crystal  system  method  remark  result
Co(CO)3(NO)* → Co(CO)2(NO)* + CO* on Al/Co-terminated CoAl(110) with 17.6 Co/nm² preadsorbed  0.91 nm² of surface per periodic cell  harmonic transition-state theory on r2SCAN+rVV10//rev-vdW-DF2  the same calculation in rev-vdW-DF2 missed its lab check on clean surfaces' barriers; the energy of spin polarization is rev-vdW-DF2's; it may split as it lands; only an estimate, as no saddle converged; the slab's lower magnetic state isn't used; may be too fast, as any rise to the separated fragments isn't counted; further bonds break past the saddle  200 °C forward rate constant, log10(k/s⁻¹) 11.4; 300 °C forward rate constant, log10(k/s⁻¹) 11.6; 400 °C forward rate constant, log10(k/s⁻¹) 11.8
the reaction CH3CHCHC* → CH2CHCHC* + H* on Al/Ru-terminated RuAl(110)  -  harmonic transition-state theory on rev-vdW-DF2  this method missed its lab check on barriers  200 °C forward rate constant, log10(k/s⁻¹) 7.6; 300 °C forward rate constant, log10(k/s⁻¹) 8.3; 400 °C forward rate constant, log10(k/s⁻¹) 8.9; 300 °C reverse rate constant per site at unit coverages, log10(k/s⁻¹) 6.8
reaction WH2Cp2* + O* → WH2(cyclo[CCHCHCHCH])(Cp)* + OH* on W(110)  -  harmonic transition-state theory on rev-vdW-DF2  this method missed its lab check on barriers; an adsorbate's ring lies on the surface, and has nearly left its metal  log10 of the forward reaction rate per site in s⁻¹ at unit coverages and 200 °C -2.2; log10 of the forward reaction rate per site in s⁻¹ at unit coverages and 300 °C 0.5; log10 of the forward reaction rate per site in s⁻¹ at unit coverages and 400 °C 2.4; 300 °C reverse rate constant per site at unit coverages, log10(k/s⁻¹) 4.6
bond-breaking step CH3CH2OH* → CH2CH2OH* + hydrogen adatom on molybdenum (110) with a preadsorbed PF3 density of 3.6 nm⁻²  1.12 nm² of surface per periodic cell  harmonic transition-state theory on RPBE//rev-vdW-DF2  -  200 °C forward rate constant, log10(k/s⁻¹) 1.5; 300 °C forward rate constant, log10(k/s⁻¹) 3.3; 400 °C forward rate constant, log10(k/s⁻¹) 4.7; 300 °C reverse rate constant per site at unit coverages, log10(k/s⁻¹) 1.9
RuF5* → RuF4* + F* on Ru/Si-terminated CsCl-type RuSi(110) with 14.4 Si/nm² preadsorbed  0.97 nm² of surface per periodic cell  harmonic transition-state theory on r2SCAN+rVV10//rev-vdW-DF2  the same calculation in rev-vdW-DF2 missed its lab check on clean surfaces' barriers; an adsorbed state may be short-lived; it may split as it lands; no saddle was found on the path; may be too fast, as any rise to the separated fragments isn't counted; further bonds break past the saddle  200 °C forward rate constant, log10(k/s⁻¹) 13.0; 300 °C forward rate constant, log10(k/s⁻¹) 13.1; 400 °C forward rate constant, log10(k/s⁻¹) 13.1
CH3CH(CH3)NC(CH3)N* → CH3C(CH3)NC(CH3)N* + H* on Al-precovered Al/Ni-terminated NiAl(110) (12.8 Al/nm²)  0.94 nm² of surface per periodic cell  harmonic transition-state theory on RPBE//rev-vdW-DF2  the surface itself rearranges  200 °C forward rate constant, log10(k/s⁻¹) -3.4; 300 °C forward rate constant, log10(k/s⁻¹) -0.6; 400 °C forward rate constant, log10(k/s⁻¹) 1.4; 300 °C reverse rate constant per site at unit coverages, log10(k/s⁻¹) 11.3
the reaction SiClOCH3* → SiOCH3* + Cl* on Si-terminated ZrSi2(021) (axes c < a < b)  -  harmonic transition-state theory on rev-vdW-DF2  this method missed its lab check on barriers  200 °C forward rate constant, log10(k/s⁻¹) 7.9; 300 °C forward rate constant, log10(k/s⁻¹) 8.7; 400 °C forward rate constant, log10(k/s⁻¹) 9.3; 300 °C reverse rate constant per site at unit coverages, log10(k/s⁻¹) 2.4
adsorbed Si2H6 reacting with adsorbed Cl to give adsorbed SiH3SiH2 plus adsorbed HCl on the Si-terminated (111) surface of CoSi2 precovered with 9.0 Cl per nm²  1.12 nm² of surface per periodic cell  harmonic transition-state theory on optB88-vdW//rev-vdW-DF2  the same calculation in rev-vdW-DF2 missed its lab check on clean surfaces' barriers; the surface itself rearranges; the layer rearranges into a higher form than its reference, and a lower one may exist; the barrier may be too high, as the path starts above the reactants' lowest state; may include a further rebuilding of the surface  log10 of the forward reaction rate per site in s⁻¹ at unit coverages and 200 °C -17.0; log10 of the forward reaction rate per site in s⁻¹ at unit coverages and 300 °C -12.0; log10 of the forward reaction rate per site in s⁻¹ at unit coverages and 400 °C -8.5
reaction Ir(EtCp)(cod)* → Ir(cyclo[CCH2CH2CHCHCH2CH2CH])(EtCp)* + H* on Ir(211) precovered with 7.7 CO per nm²  1.82 nm² cell, cod: 1,5-cyclooctadiene  harmonic transition-state theory on RPBE//rev-vdW-DF2  the barrier may be too high, as the path starts above the reactants' lowest state; may be too fast, as any rise to the separated fragments isn't counted; the reactant is unbound in this method, so this means little  200 °C forward rate constant, log10(k/s⁻¹) -17.1; 300 °C forward rate constant, log10(k/s⁻¹) -11.9; 400 °C forward rate constant, log10(k/s⁻¹) -8.3
elementary step cyclo[CCH(O)CHCHCH]* → cyclo[CCHCHCHCH]* + O* on the Cu(111) surface  -  harmonic transition-state theory on optB88-vdW//rev-vdW-DF2  the same calculation in rev-vdW-DF2 missed its lab check on barriers  200 °C forward rate constant, log10(k/s⁻¹) 6.3; 300 °C forward rate constant, log10(k/s⁻¹) 7.5; 400 °C forward rate constant, log10(k/s⁻¹) 8.3; 300 °C reverse rate constant per site at unit coverages, log10(k/s⁻¹) 5.6
the reaction Ti(CH3CH(CH2)O)(CH3CH(CH3)O)3* → Ti(CH3CH(CH3)O)3* + CH3CH(CH2)O* on Si/Ti-terminated C54-TiSi2(131) (axes a < b < c)  -  harmonic transition-state theory on RPBE//rev-vdW-DF2  the saddle has no imaginary mode on a rigid slab  200 °C forward rate constant, log10(k/s⁻¹) 9.9; 300 °C forward rate constant, log10(k/s⁻¹) 10.4; 400 °C forward rate constant, log10(k/s⁻¹) 10.7; 300 °C reverse rate constant per site at unit coverages, log10(k/s⁻¹) -7.4
elementary step CHCCHO* + * → CHCCH* + O* on Rh(100)  -  harmonic transition-state theory on rev-vdW-DF2  this method missed its lab check on barriers  200 °C forward rate constant, log10(k/s⁻¹) 1.5; 300 °C forward rate constant, log10(k/s⁻¹) 3.5; 400 °C forward rate constant, log10(k/s⁻¹) 5.0; 300 °C reverse rate constant per site at unit coverages, log10(k/s⁻¹) 3.8; log10 of the fraction of gas-phase collisions with the surface that lead to reaction at 300 °C 0.0
Cl elimination from adsorbed Al(CH3)2Cl to adsorbed Al(CH3)2 on Al-terminated Al3Ti(110) already carrying 10.0 Cl/nm²  1.4 nm² of surface per periodic cell  harmonic transition-state theory on rev-vdW-DF2  this method missed its lab check on clean surfaces' barriers; the surface itself rearranges; the layer rearranges into a lower form than its reference; an adsorbed state may be short-lived; counts from the reactant's rearranged layer; may include a further rebuilding of the surface; may be too fast, as any rise to the separated fragments isn't counted; the reactant is unbound in this method, so this means little  200 °C forward rate constant, log10(k/s⁻¹) 11.9; 300 °C forward rate constant, log10(k/s⁻¹) 12.0; 400 °C forward rate constant, log10(k/s⁻¹) 12.1
loss of one N atom from adsorbed CH3C(CH3)N to the surface, forming CH3CCH3* and N*, on Al-terminated Ni2Al3(10-11)  -  harmonic transition-state theory on optB88-vdW//rev-vdW-DF2  the same calculation in rev-vdW-DF2 missed its lab check on barriers  200 °C forward rate constant, log10(k/s⁻¹) 6.6; 300 °C forward rate constant, log10(k/s⁻¹) 7.9; 400 °C forward rate constant, log10(k/s⁻¹) 8.8; 300 °C reverse rate constant per site at unit coverages, log10(k/s⁻¹) -0.6
AlH3F* → AlH3* + F* on the Al-terminated D0₂₃ ZrAl3(110) surface  -  harmonic transition-state theory on rev-vdW-DF2  this method missed its lab check on barriers  200 °C forward rate constant, log10(k/s⁻¹) 11.0; 300 °C forward rate constant, log10(k/s⁻¹) 11.4; 400 °C forward rate constant, log10(k/s⁻¹) 11.6; 300 °C reverse rate constant per site at unit coverages, log10(k/s⁻¹) 9.3
reaction Ru(EtCp)(dmpd)* → Ru(cyclo[C(CHCH3)CHCHCHCH])(dmpd)* + H* on Ru(0001) precovered with 7.5 CO per nm²  1.59 nm² cell, dmpd: 2,4-dimethylpentadienyl  harmonic transition-state theory on r2SCAN+rVV10//rev-vdW-DF2  the same calculation in rev-vdW-DF2 missed its lab check on clean surfaces' barriers; may be too fast, as any rise to the separated fragments isn't counted  200 °C forward rate constant, log10(k/s⁻¹) 9.7; 300 °C forward rate constant, log10(k/s⁻¹) 10.3; 400 °C forward rate constant, log10(k/s⁻¹) 10.8